Computed values

Within HSE06 hybrid DFT, a zirconium-on-hafnium substitution neighboring a missing oxygen atom in ferroelectric orthorhombic HfO₂ (charge -1, spin 1/2, on the O site with 4 Hf at a mean 2.18 Å, about C1 symmetry, nucleus: O with 2 Hf at 2.01 to 2.08 Å and 1 Zr at 2.21 Å, 2.21 Å from the atom with the most spin) (remark: the electron may be partly the host's own) is found to have an integrated p spin density inside the atomic PAW sphere of 0.014 electrons.
C on Al's site next to La on Al's site in alpha-Al2O3 in R-3c (charge 0, spin 1/2, about C1 symmetry, nucleus: O with 1 C at 1.34 Å, 2 Al at 1.90 to 2.10 Å and 1 La at 2.19 Å, 1.34 Å from the atom with the most spin) was studied in HSE06 hybrid DFT, where its integrated p spin density inside the atomic PAW sphere equals 0.046 electrons.
Within HSE06 hybrid DFT, Na on Mg's site next to Na on Mg's site in MgO in Fm-3m (charge 0, spin 1, about D2h symmetry, nucleus: O with 5 Mg at 2.04 to 2.12 Å and 1 Na at 2.19 Å, 3.15 Å from the atom with the most spin, mean of 4 alike) (remark: HSE06, which gave the structure, may spread the hole too far) is found to have an integrated p spin density inside the atomic PAW sphere of 0.030 electrons.
Al on Hf's site next to N on O's site in HfZrO4 in Pc (polar orthorhombic phase, Hf and Zr in alternate (001) planes, charge -1, spin 1/2, on the O site with 2 Hf and 1 Zr at a mean 2.11 Å, about C1 symmetry, nucleus: O with 2 Hf at 2.02 to 2.16 Å and 1 Zr at 2.16 Å, 2.69 Å from the atom with the most spin) was studied in HSE06 hybrid DFT (remark: this charge is never the stable one), where its integrated p spin density inside the atomic PAW sphere equals 0.035 electrons.
A palladium-on-zirconium substitution in monoclinic ZrO₂ in #14 (charge +2, spin 1, about C1 symmetry, nucleus: O with 3 Zr at 2.17 to 2.25 Å, 2.61 Å from the atom with the most spin) was studied in HSE06 hybrid DFT (remark: a lower, rearranged state exists), where its integrated p spin density inside the atomic PAW sphere equals 0.665 electrons.
Mg on Si's site next to interstitial Na in α-quartz SiO2 in P3221 (charge 0, spin 1/2, about C1 symmetry, nucleus: O with 1 Si at 1.64 Å, 1 Mg at 1.97 Å and 1 Na at 2.46 Å, with the most spin) was studied in HSE06 hybrid DFT, where its integrated p spin density inside the atomic PAW sphere equals 0.438 electrons.
A technetium-on-aluminum substitution in wurtzite AlN in #186 (charge -1, spin 5/2, about C3v symmetry, nucleus: N with 3 Al at 1.84 to 1.85 Å and 1 Tc at 2.14 Å, 2.14 Å from the atom with the most spin) was studied in HSE06 hybrid DFT, where its integrated p spin density inside the atomic PAW sphere equals 0.058 electrons.